First-principles data

When monoclinic C5H4Br2OS2 (space group C2/c, #15) is calculated with r2SCAN+D3(BJ), the computed band gap is 2.7 eV. When Mg2LaTaO6 (space group C2/m) is calculated with MACE-MPA-0 (machine-learned potential), the bulk modulus is 126 GPa. We ran EAM (force field) on orthorhombic Fe3Co2Pt6Ni (space group Amm2, #38) (P = 3 GPa) and found that its volume is 13 Å³ per atom. When rhombohedral ordered W0.5Mo0.5N (space group R-3m, #166) is calculated with MS2, the density of states within about 0.2 eV of the Fermi level is 0.702 states/eV per atom and the mean Fermi velocity is 5.082 10⁵ m/s. When orthorhombic Sc2Se2Te (space group Immm, #71) is calculated with HSE06, the longest distance from Te to its first shell of neighbours is 2.904 Å. We ran PBEsol on orthorhombic HfSi2O6 (space group C222, #21) (P = 10 GPa) (remark: doubtful) and found that its hole mass (harmonic mean over directions) is 1.605 m_e. When Pb2Cd2STe3 (space group C2/m) is calculated with SOGGA, the density of states within about 0.2 eV of the Fermi level is 0.089 states/eV per atom. We ran PBEsol on monoclinic Pb5S6 (space group C2/m, #12) and found that its mean distance from the Pb site to its 6 nearest neighbours is 2.871 Å.